Calculations on Br6CrCsNi in F-43m, #216 with r²SCAN+U yield a net magnetic moment of 0.56 μB per atom.